Task: estimate the transition-state theory on RPBE//r2SCAN+rVV10 result for the reaction (O)2GaMe* + H2O → (O)2Ga(OH)* + CH4 (co-reactant's ligand exchange; following O-H* + GaMe3 → O-GaMe2* + CH4 and then O-H* + O-GaMe2* → (O)2GaMe* + CH4; the grafted Ga is bonded to two O of the surface) on amorphous SiO2 with 4.1 OH per nm² (1.45 nm² cell) (remark: r2SCAN+rVV10 missed its lab check on barriers; one patch of a glass that a learned potential made).
Answer: common logarithm of the rate coefficient in s⁻¹ for reaction from the adsorbed state at T = 400 °C 1.2

Task: estimate the transition-state theory on RPBE//r2SCAN+rVV10 result for the etch step (*N)2SiF2 + HCl(g) → (*N)SiClF2 + *NH (HCl breaking the Si-N back bond; once the site has reacted with 1 HF) on β-Si₃N₄(101̄0) slab capped with 4.5 NH₂/nm² and 4.5 NH/nm² (1.32 nm² cell) (remark: r2SCAN+rVV10 missed its lab check on barriers; a higher saddle may lie on the way; a proton is already shared or passed in the adsorbed state; the saddle covers only a later part of the step).
Answer: common logarithm of the rate coefficient in s⁻¹ for crossing the barrier from the adsorbed state at 25 °C -23.7, common logarithm of the rate coefficient in s⁻¹ for crossing the barrier from the adsorbed state at 250 °C -8.3 and common logarithm of the rate coefficient in s⁻¹ for crossing the barrier from the adsorbed state at 600 °C 0.0

Q: What does transition-state theory on RPBE//r2SCAN+rVV10 give for the etch step (*Ge)2GeF2 + HF(g) + H2O(g) → (*Ge)GeF3 + *GeH + H2O(g) (HF breaking the Ge-Ge back bond, with H2O as the proton's relay; once the site has reacted with 1 HF) on Ge(111), with one H on each top Ge atom (1.25 nm² cell) (remark: r2SCAN+rVV10 missed its lab check on barriers; a lower path may exist)?
A: The common logarithm of the rate coefficient in s⁻¹ for crossing the barrier from the adsorbed state at 25 °C is -24.3, the common logarithm of the rate coefficient in s⁻¹ for crossing the barrier from the adsorbed state at 250 °C is -9.0 and the common logarithm of the rate coefficient in s⁻¹ for crossing the barrier from the adsorbed state at 600 °C is -0.9.

Q: What does transition-state theory on r2SCAN+rVV10 give for the etch step (*Si)3Si(OH) + HBr(g) → (*Si)3SiBr + H2O(g) (HBr replacing OH) on OH/Si(111) at 1 ML coverage (one OH on every topmost Si) (1.15 nm² cell) (remark: this method missed its lab check on barriers; a higher saddle may lie on the way; the saddle covers only a later part of the step)?
A: The common logarithm of the rate coefficient in s⁻¹ for crossing the barrier from the adsorbed state at 25 °C is 1.6, the common logarithm of the rate coefficient in s⁻¹ for crossing the barrier from the adsorbed state at 250 °C is 6.2 and the common logarithm of the rate coefficient in s⁻¹ for crossing the barrier from the adsorbed state at 600 °C is 8.7.